Simulation summary

AgAuSn2Sb2 (P-4m2) by MACE-MPA-0 (machine-learned potential) → Hill shear modulus 3.38 GPa, Hill Young's modulus EH 9.95 GPa, mixing energy relative to AgSnSb and AuSnSb in the F-43m structure 2.187 meV/atom, Poisson's ratio (Voigt–Reuss–Hill average) 0.471, longitudinal wave speed cL in a polycrystal 2.774 km s⁻¹, S-wave velocity of the polycrystalline material 0.650 km s⁻¹
intermetallic TaTiW4Re8 (Amm2) by MACE-MPA-0 (machine-learned potential) → Hill shear modulus 105.4 GPa, Hill Young's modulus EH 286.2 GPa, largest normal-mode wavenumber at the simulation cell's Brillouin-zone center 267.3 1/cm, mixing energy relative to TiW2Re4 and TaW2Re4 in the I4mm structure -2.205 meV/atom, Poisson's ratio (Voigt–Reuss–Hill average) 0.358, longitudinal wave speed cL in a polycrystal 5.037 km s⁻¹
Co4Se7S (R3) by SevenNet-0 (machine-learned potential) → Hill shear modulus 42.59 GPa, Hill Young's modulus EH 113.3 GPa, largest normal-mode wavenumber at the simulation cell's Brillouin-zone center 233.0 1/cm, mixing energy relative to CoS2 and CoSe2 in the Pa-3 structure 14.19 meV/atom, Poisson's ratio (Voigt–Reuss–Hill average) 0.330, longitudinal wave speed cL in a polycrystal 4.914 km s⁻¹
W3GeSi5 (Fmm2) by PET-OMat-S (machine-learned potential) → Hill shear modulus 151.5 GPa, Hill Young's modulus EH 365.4 GPa, Poisson's ratio (Voigt–Reuss–Hill average) 0.206
CaNiAsN (P4/nmm) by MACE-MPA-0 (machine-learned potential) → Hill shear modulus 48.21 GPa, Hill Young's modulus EH 126.0 GPa, c11 160.2 GPa, c12 47.20 GPa, c13 92.82 GPa, c33 241.8 GPa
Ti4AuC2Sb (P-6m2) by PET-OMat-S (machine-learned potential) → Hill shear modulus 63.83 GPa, Hill Young's modulus EH 166.3 GPa, c11 228.3 GPa, c12 94.89 GPa, c13 95.64 GPa, c33 233.5 GPa
Rb2CaZn2Se2S2 (Cm) by r²SCAN → Hill shear modulus 18.03 GPa, Hill Young's modulus EH 44.98 GPa, mixing energy relative to Rb2CaZn2Se4 and Rb2CaZn2S4 in the C2/m structure 5.248 meV/atom, Poisson's ratio (Voigt–Reuss–Hill average) 0.247, longitudinal wave speed cL in a polycrystal 3.714 km s⁻¹, S-wave velocity of the polycrystalline material 2.152 km s⁻¹
KNaBeGeCl6 (R3) by GGA-PBEsol → Hill shear modulus 4.43 GPa, Hill Young's modulus EH 11.95 GPa, c11 23.08 GPa, c12 12.51 GPa, c13 10.03 GPa, c33 13.60 GPa
Hg4Ag4Pd (I4/mmm) by MACE-MPA-0 (machine-learned potential) → Hill shear modulus 12.23 GPa, Hill Young's modulus EH 34.62 GPa, c11 84.45 GPa, c12 60.59 GPa, c13 58.59 GPa, c33 87.38 GPa
calcium lead bromide (Ca2PbBr6) (P-31m) by PET-OMat-S+D3(BJ) (machine-learned potential) → Hill shear modulus 8.71 GPa, Hill Young's modulus EH 23.60 GPa, c11 38.29 GPa, c12 22.88 GPa, c13 22.58 GPa, c33 31.79 GPa
strontium rhodium oxide (SrRh2O6) (P-31m) by GGA-PBEsol (remark: doubtful) → Hill shear modulus 37.35 GPa, Hill Young's modulus EH 99.20 GPa, c11 212.6 GPa, c12 129.1 GPa, c13 57.59 GPa, c33 87.25 GPa
La2Bi2O4TeSe (Pm) by SevenNet-0 (machine-learned potential) → Hill shear modulus 16.35 GPa, Hill Young's modulus EH 44.85 GPa, largest normal-mode wavenumber at the simulation cell's Brillouin-zone center 394.8 1/cm, mixing energy relative to LaBiO2Se and LaBiO2Te in the P21/m structure 10.18 meV/atom, Poisson's ratio (Voigt–Reuss–Hill average) 0.371, longitudinal wave speed cL in a polycrystal 3.327 km s⁻¹
intermetallic Ta5Fe (P4/mmm) by EAM (force field) → Hill shear modulus 59.64 GPa, Hill Young's modulus EH 160.5 GPa, c11 207.6 GPa, c12 152.9 GPa, c13 145.2 GPa, c33 263.1 GPa
Ga2AsBi (I-42d) by vdW-DF3-opt2 → Hill shear modulus 28.08 GPa, Hill Young's modulus EH 70.84 GPa, c11 76.54 GPa, c12 35.85 GPa, c13 36.37 GPa
intermetallic Ir8AgPtCu2 (Imm2) by PET-OMat-S (machine-learned potential) → Hill shear modulus 94.09 GPa, Hill Young's modulus EH 251.7 GPa, largest normal-mode wavenumber at the simulation cell's Brillouin-zone center 216.8 1/cm, mixing energy relative to Ir4AgCu and Ir4PtCu in the Amm2 structure -2.613 meV/atom, Poisson's ratio (Voigt–Reuss–Hill average) 0.338, longitudinal wave speed cL in a polycrystal 4.521 km s⁻¹
intermetallic CuSn4 (Ccce) by PET-OMAD-S (machine-learned potential) → Hill shear modulus 11.28 GPa, Hill Young's modulus EH 31.71 GPa, largest normal-mode wavenumber at the simulation cell's Brillouin-zone center 159.0 1/cm, Poisson's ratio (Voigt–Reuss–Hill average) 0.406, longitudinal wave speed cL in a polycrystal 3.041 km s⁻¹, S-wave velocity of the polycrystalline material 1.212 km s⁻¹
HfZrTiNi4As2P2 (Pm) by SevenNet-0 (machine-learned potential) → Hill shear modulus 49.55 GPa, Hill Young's modulus EH 133.1 GPa, largest normal-mode wavenumber at the simulation cell's Brillouin-zone center 362.9 1/cm, mixing energy relative to HfZrTiNi4As4 and HfZrTiNi4P4 in the Pm structure -12.20 meV/atom, Poisson's ratio (Voigt–Reuss–Hill average) 0.343, longitudinal wave speed cL in a polycrystal 5.203 km s⁻¹
GaBP2 (Cmmm) by PET-MAD-S 1.6 (machine-learned potential) → Hill shear modulus 65.76 GPa, Hill Young's modulus EH 163.6 GPa, largest normal-mode wavenumber at the simulation cell's Brillouin-zone center 733.4 1/cm, mixing energy relative to GaP and BP in the P42/mnm structure 151.8 meV/atom, Poisson's ratio (Voigt–Reuss–Hill average) 0.244, empirical Vickers hardness estimate 9.929 GPa
indium gallium aluminum nitride (In3GaAl3N7) (Cm) by PET-MAD-S 1.6 (machine-learned potential) → Hill shear modulus 88.41 GPa, Hill Young's modulus EH 226.8 GPa, Poisson's ratio (Voigt–Reuss–Hill average) 0.282, empirical Vickers hardness estimate 13.35 GPa, longitudinal wave speed cL in a polycrystal 7.222 km s⁻¹, S-wave velocity of the polycrystalline material 3.976 km s⁻¹
intermetallic Y2Sc2Ag7Hg (P1) by PET-OMat-S (machine-learned potential) → Hill shear modulus 31.08 GPa, Hill Young's modulus EH 82.19 GPa, largest normal-mode wavenumber at the simulation cell's Brillouin-zone center 203.4 1/cm, Poisson's ratio (Voigt–Reuss–Hill average) 0.322, longitudinal wave speed cL in a polycrystal 3.803 km s⁻¹, S-wave velocity of the polycrystalline material 1.947 km s⁻¹
TiV5W6 (Immm) by PET-OMAD-S (machine-learned potential) → Hill shear modulus 50.82 GPa, Hill Young's modulus EH 141.8 GPa, Poisson's ratio (Voigt–Reuss–Hill average) 0.395, longitudinal wave speed cL in a polycrystal 4.660 km s⁻¹, S-wave velocity of the polycrystalline material 1.940 km s⁻¹, θD from elastic constants 268.5 K
lithium niobate-type magnesium metatitanate by GGA-PBEsol → Hill shear modulus 84.05 GPa, Hill Young's modulus EH 216.6 GPa, c11 318.5 GPa, c12 128.3 GPa
Na4MgSiGeSe6 (P1) by SevenNet-l3i5 (machine-learned potential) → Hill shear modulus 14.09 GPa, Hill Young's modulus EH 35.90 GPa, largest normal-mode wavenumber at the simulation cell's Brillouin-zone center 404.8 1/cm, mixing energy relative to Na4MgSi2Se6 and Na4MgGe2Se6 in the C2 structure 0.659 meV/atom, Poisson's ratio (Voigt–Reuss–Hill average) 0.274, longitudinal wave speed cL in a polycrystal 3.563 km s⁻¹
lanthanum indium zinc telluride (LaInZnTe3) (P21/m) by MACE-MPA-0 (machine-learned potential) → Hill shear modulus 11.65 GPa, Hill Young's modulus EH 27.63 GPa, Poisson's ratio (Voigt–Reuss–Hill average) 0.186, longitudinal wave speed cL in a polycrystal 2.387 km s⁻¹, S-wave velocity of the polycrystalline material 1.482 km s⁻¹, θD from elastic constants 146.5 K
Sc4Cu4Al4InSn3 (Immm) by MACE-MPA-0 (machine-learned potential) → Hill shear modulus 48.53 GPa, Hill Young's modulus EH 121.6 GPa, largest normal-mode wavenumber at the simulation cell's Brillouin-zone center 296.1 1/cm, mixing energy relative to ScCuAlSn and ScCuAlIn in the Pmmm structure -1.740 meV/atom, Poisson's ratio (Voigt–Reuss–Hill average) 0.253, longitudinal wave speed cL in a polycrystal 5.012 km s⁻¹
NiAg2Cu2Ir2 (Cm) by MACE-MPA-0 (machine-learned potential) → Hill shear modulus 49.17 GPa, Hill Young's modulus EH 134.0 GPa, largest normal-mode wavenumber at the simulation cell's Brillouin-zone center 201.3 1/cm, Poisson's ratio (Voigt–Reuss–Hill average) 0.363, longitudinal wave speed cL in a polycrystal 4.178 km s⁻¹, S-wave velocity of the polycrystalline material 1.938 km s⁻¹
intermetallic Cu4Pt4Au (Imm2) by PET-OMAD-S (machine-learned potential) → Hill shear modulus 52.78 GPa, Hill Young's modulus EH 145.4 GPa, largest normal-mode wavenumber at the simulation cell's Brillouin-zone center 216.2 1/cm, mixing energy relative to Pt8Au and Cu8Au in the Immm structure -95.10 meV/atom, Poisson's ratio (Voigt–Reuss–Hill average) 0.378, longitudinal wave speed cL in a polycrystal 4.027 km s⁻¹
Cs2AlF5 (cesium pentafluoroaluminate) (P4/mmm) by GGA-PBEsol → Hill shear modulus 15.59 GPa, Hill Young's modulus EH 39.34 GPa, c11 48.40 GPa, c12 5.80 GPa, c13 18.26 GPa, c33 80.12 GPa
Cs3RbAg2PAs (Pm) by MACE-MPA-0 (machine-learned potential) → Hill shear modulus 7.37 GPa, Hill Young's modulus EH 19.37 GPa, largest normal-mode wavenumber at the simulation cell's Brillouin-zone center 283.3 1/cm, mixing energy relative to Cs4Ag2PAs and Rb4Ag2PAs in the Amm2 structure 1.265 meV/atom, Poisson's ratio (Voigt–Reuss–Hill average) 0.314, longitudinal wave speed cL in a polycrystal 2.409 km s⁻¹
Sc6As5Se (C2/m) by MACE-MPA-0 (machine-learned potential) → Hill shear modulus 58.54 GPa, Hill Young's modulus EH 141.2 GPa, Poisson's ratio (Voigt–Reuss–Hill average) 0.206, longitudinal wave speed cL in a polycrystal 5.711 km s⁻¹, S-wave velocity of the polycrystalline material 3.474 km s⁻¹, θD from elastic constants 416.6 K
calcium silver indium selenide (Ca2AgInSe4) (I-42m) by PET-MAD-S 1.6 (machine-learned potential) → Hill shear modulus 4.20 GPa, Hill Young's modulus EH 12.17 GPa, c11 42.00 GPa, c12 38.35 GPa, c13 37.05 GPa, c33 41.44 GPa
ZrTi3N2 (Amm2) by MACE-MPA-0 (machine-learned potential) → Hill shear modulus 92.16 GPa, Hill Young's modulus EH 237.8 GPa, Poisson's ratio (Voigt–Reuss–Hill average) 0.290, longitudinal wave speed cL in a polycrystal 7.556 km s⁻¹, S-wave velocity of the polycrystalline material 4.108 km s⁻¹, θD from elastic constants 575.6 K